Calculated properties

Zr2TaSnSe8, neutral Sn-on-Se antisite (site 7 of 8) in a sheet, 36-atom supercell by DFT-r2SCAN (remark: doubtful) -> vacuum work function 4.99 eV
IrRh in No. 59, neutral Ir vacancy defect, 32-atom supercell by DFT-HSE06 -> density of states within about 0.4 eV of the Fermi energy 0.830 states/eV per atom
CaTiO3(10-11) slab in No. 148, 4.4-Å-thick slab by DFT-HSE06 -> CBM depth below vacuum 1.03 eV
Ga6AlInAs6Sb2 in Pm by r2SCAN+D3(BJ) (remark: doubtful: it includes the strain energy of another functional's geometry) -> mixing enthalpy with respect to R3m Ga3AlAs3Sb and R3m Ga3InAs3Sb -2.199 meV/atom